Q: What does r2SCAN+rVV10, harmonic give for orthorhombic Ba₂Rb₂SbP (space group Cmm2) (element: Ba)?
A: The 1D u_rms(Ba) at 298 K (r2SCAN+rVV10) is 0.154 angstrom.